Calculated properties

tetragonal ordered CdS$_{0.5}$Se$_{0.5}$ (space group No. 115) (-1.5% biaxial strain in the (001) plane) was studied in DFT-PBEsol, where its lowest zone-centre optic mode frequency (negative when imaginary) equals 45.80 cm-1.
rhombohedral perovskite lanthanum gallium oxide (+1.5% biaxial strain in the (0001) plane) was studied in DFT-PBEsol, where its lowest zone-centre optic mode frequency (negative when imaginary) equals 50.29 cm-1.
MoAl (space group Cmmm) (+4.5% uniaxial strain along [100], other dimensions held) was studied in DFT-r2SCAN, where its lowest zone-centre optic mode frequency (negative when imaginary) equals 106.7 cm-1.
trigonal ordered Al$_{0.5}$Ga$_{0.5}$N (space group No. 156) was studied in DFT-PBEsol, where its lowest zone-centre optic mode frequency (negative when imaginary) equals 181.2 cm-1.
tetragonal LaCo$_2$GeSi (space group No. 107) was studied in DFT-PBE, where its lowest zone-centre optic mode frequency (negative when imaginary) equals 137.5 cm-1.
Within PET-OMAD-S+D3(BJ) (machine-learned potential), cubic BaTiO3 (space group Pm-3m) is found to have a lowest zone-centre optic mode frequency (negative when imaginary) of -141.5 cm-1.
HgZnSTe (space group P-4m2) was studied in DFT-PBE, where its lowest zone-centre optic mode frequency (negative when imaginary) equals 14.02 cm-1.
orthorhombic SrPbTiSnO$_6$ (space group No. 25) was studied in DFT-r2SCAN, where its lowest zone-centre optic mode frequency (negative when imaginary) equals -45.22 cm-1.
cubic AuSn$_2$ (space group No. 225) was studied in DFT-PBEsol, where its lowest zone-centre optic mode frequency (negative when imaginary) equals 106.2 cm-1.
Within DFT-r2SCAN, trigonal ordered Mg$_{0.25}$Zn$_{0.75}$S$_{0.5}$Se$_{0.5}$ (space group No. 156) (-2.25% uniaxial strain along [0001]) is found to have a lowest zone-centre optic mode frequency (negative when imaginary) of 45.14 cm-1.
monoclinic nickel diarsenide (space group No. 15) (+3% uniaxial strain along [001], other dimensions held) was studied in DFT-PBEsol, where its lowest zone-centre optic mode frequency (negative when imaginary) equals 46.79 cm-1.
Sr2CrPbO6 (space group Fm-3m) was studied in SevenNet-0 (machine-learned potential), where its lowest zone-centre optic mode frequency (negative when imaginary) equals -177.7 cm-1.
rhombohedral ordered Ge$_{1.5}$Si$_{1.5}$N$_4$ (space group No. 146) was studied in DFT-PBE, where its lowest zone-centre optic mode frequency (negative when imaginary) equals 172.0 cm-1, its direction-averaged optical dielectric constant equals 5.186, its direction-averaged n(0) equals 2.277 and its n$_e$ − n$_o$ equals 0.012.
cubic Co$_2$RuSi (space group No. 225) (on the lattice of Co2FeSi) was studied in DFT (LDA), where its lowest zone-centre optic mode frequency (negative when imaginary) equals 117.9 cm-1.
Within DFT-PBE, trigonal ordered Sc$_{0.5}$Ga$_{0.5}$N (space group No. 156) is found to have a lowest zone-centre optic mode frequency (negative when imaginary) of 143.6 cm-1, a direction-averaged optical dielectric constant of 6.611, a direction-averaged n(0) of 2.571 and a n$_e$ − n$_o$ of -0.051.
tetradymite-type Sb$_2$SeTe$_2$ (+1.6% biaxial strain in the (0001) plane) was studied in PET-OMat-S+D3(BJ) (machine-learned potential), where its lowest zone-centre optic mode frequency (negative when imaginary) equals 51.94 cm-1.
Within DFT-PBE, trigonal ordered In$_{0.5}$Al$_{0.5}$N (space group No. 156) (-1% biaxial strain in the (0001) plane) is found to have a lowest zone-centre optic mode frequency (negative when imaginary) of 141.8 cm-1.
trigonal Al$_3$PAs$_2$ (space group No. 156) was studied in DFT (LDA), where its lowest zone-centre optic mode frequency (negative when imaginary) equals 68.28 cm-1.
NaAgO (space group F-43m) was studied in DFT-PBE, where its lowest zone-centre optic mode frequency (negative when imaginary) equals 93.60 cm-1.
Ca2GaTaO6 (space group I4/m) was studied in DFT-PBEsol, where its lowest zone-centre optic mode frequency (negative when imaginary) equals -129.0 cm-1, its direction-averaged optical dielectric constant equals 4.566, its direction-averaged n(0) equals 2.137 and its n$_e$ − n$_o$ equals 0.033.
tetragonal HfAl (space group No. 123) was studied in DFT-r2SCAN, where its lowest zone-centre optic mode frequency (negative when imaginary) equals 236.2 cm-1.
orthorhombic TiTaNbN$_3$ (space group No. 44) was studied in PET-MAD-S 1.6 (machine-learned potential), where its lowest zone-centre optic mode frequency (negative when imaginary) equals -30.91 cm-1.
rhombohedral LiAgTa$_2$O$_6$ (space group No. 146) was studied in MACE-MPA-0 (machine-learned potential), where its lowest zone-centre optic mode frequency (negative when imaginary) equals 62.74 cm-1.
Within PET-OMAD-S+D3(BJ) (machine-learned potential), rhombohedral BaMgS$_2$ (space group No. 166) is found to have a lowest zone-centre optic mode frequency (negative when imaginary) of 120.2 cm-1.
Within PET-OMat-S (machine-learned potential), rhombohedral bismuth arsenide (space group No. 160) (on the lattice of BiSb) is found to have a lowest zone-centre optic mode frequency (negative when imaginary) of 110.3 cm-1.
orthorhombic VW$_2$MoSi$_8$ (space group No. 65) was studied in PET-OMat-S (machine-learned potential), where its lowest zone-centre optic mode frequency (negative when imaginary) equals 106.3 cm-1.
Within DFT-PBE, gamma-zirconium monohydride is found to have a lowest zone-centre optic mode frequency (negative when imaginary) of 141.5 cm-1.
ZrSiC2 (space group P63mc) was studied in DFT-r2SCAN, where its lowest zone-centre optic mode frequency (negative when imaginary) equals 18.92 cm-1, its direction-averaged optical dielectric constant equals 12.21 and its direction-averaged n(0) equals 3.494.
Within MACE-MPA-0 (machine-learned potential), rhombohedral Mg$_2$TiSiO$_6$ (space group No. 146) (+3% uniaxial strain along [0001], other dimensions held) is found to have a lowest zone-centre optic mode frequency (negative when imaginary) of 199.2 cm-1.
Within SevenNet-l3i5 (machine-learned potential), titanium(III) nitride (+1% uniaxial strain along [001]) is found to have a lowest zone-centre optic mode frequency (negative when imaginary) of 457.6 cm-1.
Within DFT (LDA), orthorhombic SnPbO$_3$ (space group No. 38) is found to have a lowest zone-centre optic mode frequency (negative when imaginary) of -54.22 cm-1.
4H-Ge (space group P63/mmc) (+2% biaxial strain in the (0001) plane, other dimensions held) was studied in PET-OMAD-S (machine-learned potential), where its lowest zone-centre optic mode frequency (negative when imaginary) equals 49.70 cm-1.